First-principles data

Compound, Space group, System, Functional, Remark, Result
tetragonal Sr4H4Br3Cl, "I4mm, tetragonal", -, DFT-PBE, -, E_f -1.47 eV per atom
orthorhombic Ge2Si, "Pmn21, orthorhombic", "neutral Vac(Ge) (next to 4 Si), 24-atom cell, Ge-rich", AM05, doubtful: it includes the strain energy of another functional's geometry, E_form 2.61 eV
KCl, -, "(110) film, about 8 Å thick", DFT-PBEsol, -, ionization potential (IP) 5.54 eV
alpha-Ge, -, -, DFT-PBEsol, -, electronic density of states near the Fermi level (within about 0.4 eV) 0.039 states/eV per atom
Co2Cu, I4/mmm, "neutral Cu vacancy, 27-atom cell", DFT-PBE, -, electronic density of states near the Fermi level (within about 0.4 eV) 1.028 states/eV per atom; spin polarisation near the Fermi level -64.32 %; total magnetization of the cell 29.45 Bohr magnetons; largest single-site spin moment (m_max) 1.712 Bohr magnetons
monoclinic ordered Sn0.375Si0.5Ge0.125, "Cm, monoclinic", -, DFT-PBEsol, -, electronic density of states near the Fermi level (within about 0.4 eV) 0.175 states/eV per atom
rhombohedral GeSb2Se2Te2, "R3m, rhombohedral", -, rev-vdW-DF2, doubtful: the gap is so narrow that the bands may be inverted, direction-averaged hole mass mh (harmonic mean) 1.027 mₑ
(100) orthorhombic ordered Mg0.5Zn0.5 surface, "Pmmn, orthorhombic", 7.8 Å film, DFT-PBEsol, -, γ_surf 1.01 J m⁻²
(100) tetragonal ordered In0.8Ga0.2Sb surface, "I-4m2, tetragonal", 9.3 Å film, optB88-vdW, -, ionization potential (IP) 4.70 eV
ZrPt2Se3Te3, -, "Sb(Se) (next to 2 Pt and 1 Zr) in a sheet, 16.7% Sb", DFT (LDA), doubtful, workfunction 4.95 eV
(100) θ-Al2Cu surface, -, 12.0 Å film, PBEsol+D3(BJ), doubtful, electronic density of states near the Fermi level (within about 0.2 eV) 0.367 states/eV per atom
monoclinic Sb2GaP2As, "Cm, monoclinic", -, PET-OMat-S+D3(BJ) (machine-learned potential), -, volume 26.7 Å³ per atom
tetragonal ordered InSb0.5As0.5, "P-4m2, tetragonal", "neutral Vac(As), 32-atom cell, from the pure elements", DFT (LDA), doubtful: it includes the strain energy of another functional's geometry, E_form 2.57 eV
(11-20) hexagonal NiFe surface, "P-6m2, hexagonal", 6.2 Å film, DFT-r2SCAN, doubtful: it includes the strain energy of another functional's geometry, γ_surf 2.19 J m⁻²
(100) tetragonal Ti4O5 surface, "I4/m, tetragonal", 6.6 Å film, DFT (LDA), doubtful: it includes the strain energy of another functional's geometry, γ_surf 1.84 J m⁻²
monoclinic HfZr4TiN6, "Cm, monoclinic", -, DFT-r2SCAN, -, a-axis length 12.14 Å; b-axis lattice constant 3.143 Å; c 7.680 Å
cubic ZrNi2, "Fd-3m, cubic", "neutral Vac(Ni), 24-atom cell", DFT-PBEsol, -, electronic density of states near the Fermi level (within about 0.4 eV) 1.079 states/eV per atom
(110) orthorhombic HfIrSi2 surface, "Pmn21, orthorhombic", 9.9 Å film, DFT-PBE, -, electronic density of states near the Fermi level (within about 0.2 eV) 0.437 states/eV per atom
Nb3B2, P4/mbm, "(100) surface, 12.3 Å film", DFT-PBE, -, electronic density of states near the Fermi level (within about 0.2 eV) 0.503 states/eV per atom
tetragonal FeTe, P4/nmm, "sheet, 3 layers", PBE+D3(BJ), -, electronic density of states near the Fermi level (within about 0.2 eV) 0.585 states/eV per atom; spin polarisation near the Fermi level 12.84 %; largest single-site spin moment (m_max) 2.097 Bohr magnetons
Sc2GaAlO6, R3, "Sn substituting for Ga, 1 in 4", DFT-PBEsol, -, total magnetization of the cell 1 Bohr magnetons; largest single-site spin moment (m_max) 0.146 Bohr magnetons
orthorhombic ordered W0.5Mo0.5Te2, "Pmn21, orthorhombic", "2D sheet, 1 layer", rev-vdW-DF2, -, E_f -0.08 eV per atom
Pt3S2Se4, P3m1, "neutral Pt vacancy (site 3 of 3), 36-atom cell", rev-vdW-DF2, -, electronic density of states near the Fermi level (within about 0.4 eV) 0.361 states/eV per atom
tetragonal CoNiSi4, "P4/mmm, tetragonal", -, BLYP, doubtful: it includes the strain energy of another functional's geometry, E_f -0.15 eV per atom